First-principles data

HfTaSi (Amm2), +3% uniaxial strain along [010], other dimensions held by CHGNet 0.3.0 (machine-learned potential) → ΔE vs. the undeformed cell 11.40 meV/atom, uniaxial stress σ (positive in tension) 6.792 GPa
pyrochlore-type Zr$_{2}$La$_{2}$O$_{7}$, ε = +1% along [111], all other strain components zero by PET-OMat-S (machine-learned potential) → ΔE vs. the undeformed cell 1.183 meV/atom, uniaxial stress σ (positive in tension) 2.579 GPa
Pb2ZrTiO6 (P4mm), -1% biaxial strain in the (001) plane by GGA-PBE → ΔE vs. the undeformed cell 0.815 meV/atom, mean in-plane normal stress in the tension-positive convention -0.866 GPa
Ag$_{3}$Cu$_{3}$Sn$_{2}$ intermetallic (Pm), (001) biaxial strain, ε = -0.75% by PET-OMAD-S (machine-learned potential) → ΔE vs. the undeformed cell 0.413 meV/atom, mean in-plane normal stress in the tension-positive convention -0.549 GPa
Fe$_{2}$PtNi$_{5}$ intermetallic (Pmmm), (001) biaxial strain, ε = -2% by EAM (force field) → ΔE vs. the undeformed cell 4.586 meV/atom, mean in-plane normal stress in the tension-positive convention -3.471 GPa
strontium niobium titanium oxide Sr$_{2}$NbTiO$_{6}$ (P4/mmm), (001) biaxial strain, ε = -1% by SevenNet-l3i5 (machine-learned potential) → ΔE vs. the undeformed cell 2.896 meV/atom, mean in-plane normal stress in the tension-positive convention -3.640 GPa
FeGa3 (P42/mnm), +2.4% biaxial strain in the (001) plane, other dimensions held by PET-OMat-S (machine-learned potential) → ΔE vs. the undeformed cell 14.33 meV/atom, mean in-plane normal stress in the tension-positive convention 5.656 GPa
SnGe (P63mc), +1.2% uniaxial strain along [0001] by GFN1-xTB (tight binding) → ΔE vs. the undeformed cell 1.238 meV/atom, uniaxial stress σ (positive in tension) 1.042 GPa
Fe$_{2}$CoAl intermetallic (P4/mmm), applied [110]–[001] shear of +4.5% by MACE-MPA-0 (machine-learned potential) (remark: doubtful: it relaxed to a cell whose proportions differ from the given one's by over 8%) → ΔE vs. the undeformed cell 10.38 meV/atom, shear stress component 6.181 GPa
Cd$_{2}$SeTe (P-4m2), (001) biaxial strain, ε = +1% by Stillinger-Weber (force field) → ΔE vs. the undeformed cell 1.393 meV/atom, mean in-plane normal stress in the tension-positive convention 0.720 GPa
AuTeI (P2$_{1}$/c), (010) biaxial strain, ε = +3% by PBE+D3(BJ) → ΔE vs. the undeformed cell 5.087 meV/atom, mean in-plane normal stress in the tension-positive convention 0.853 GPa
cadmium mercury telluride Cd$_{3}$Hg$_{2}$Te$_{5}$ (R3m), (100) biaxial strain, ε = +1% by Stillinger-Weber (force field) → ΔE vs. the undeformed cell 1.554 meV/atom, mean in-plane normal stress in the tension-positive convention 0.723 GPa
cubic perovskite NbKO$_{3}$, (001) in-plane biaxial strain of +2%, no out-of-plane cell relaxation by LAK → ΔE vs. the undeformed cell 13.55 meV/atom, mean in-plane normal stress in the tension-positive convention 8.582 GPa
gallium aluminum phosphide GaAl$_{5}$P$_{6}$ (Cm), ε = -2.4% along [010], all other strain components zero by SevenNet-0 (machine-learned potential) → ΔE vs. the undeformed cell 4.901 meV/atom, uniaxial stress σ (positive in tension) -3.217 GPa
alpha-Zr (P6$_{3}$/mmc), (0001) biaxial strain, ε = -2.4% by ADP (force field) → ΔE vs. the undeformed cell 17.74 meV/atom, mean in-plane normal stress in the tension-positive convention -4.965 GPa
SnGeO$_{2}$, 2D sheet, +2.4% uniaxial strain along the shortest lattice vector, other dimensions fixed by MACE-MPA-0 (machine-learned potential) → ΔE vs. the undeformed cell 1.336 meV/atom, σ$_{2D}$ (uniaxial, tensile positive) 0.523 N/m
tungsten molybdenum oxide W$_{2}$MoO$_{9}$ (P-3m1), uniaxial strain ε = -1.5% along [0001] by r²SCAN → ΔE vs. the undeformed cell 1.984 meV/atom, uniaxial stress σ (positive in tension) -2.899 GPa
IrCoAl$_{2}$ intermetallic (Fm-3m), uniaxial strain ε = +1% along [111] by MACE-MPA-0 (machine-learned potential) → ΔE vs. the undeformed cell 1.253 meV/atom, uniaxial stress σ (positive in tension) 3.087 GPa
ilmenite SnCdO$_{3}$, (10-10) biaxial strain, ε = +3% by MACE-MPA-0+D3(BJ) (machine-learned potential) → ΔE vs. the undeformed cell 13.95 meV/atom, mean in-plane normal stress in the tension-positive convention 5.447 GPa
Rb$_{4}$Si$_{2}$GeCS$_{2}$ (Cm), ε = +2.4% along [100], all other strain components zero by GGA-PBE → ΔE vs. the undeformed cell 1.498 meV/atom, uniaxial stress σ (positive in tension) 0.699 GPa
Al$_{8}$AgCuNi$_{2}$Pt$_{4}$ (Imm2), (001) biaxial strain, ε = +3% by GGA-PBE (remark: doubtful) → ΔE vs. the undeformed cell 9.566 meV/atom
GeSi5 (I-4m2), -1.5% biaxial strain in the (110) plane by GFN1-xTB (tight binding) → ΔE vs. the undeformed cell 4.152 meV/atom, mean in-plane normal stress in the tension-positive convention -2.013 GPa
scandium indium gallium nitride Sc$_{2}$InGa$_{3}$N$_{6}$ (Pm), (001) biaxial strain, ε = +2% by PET-OMAD-S (machine-learned potential) → ΔE vs. the undeformed cell 11.29 meV/atom, mean in-plane normal stress in the tension-positive convention 8.265 GPa
titanium tantalum vanadium carbide Ti$_{4}$Ta$_{3}$VC$_{8}$ (C2/m), uniaxial strain ε = +1.2% along [001] by GGA-PBE → ΔE vs. the undeformed cell 1.991 meV/atom, uniaxial stress σ (positive in tension) 5.545 GPa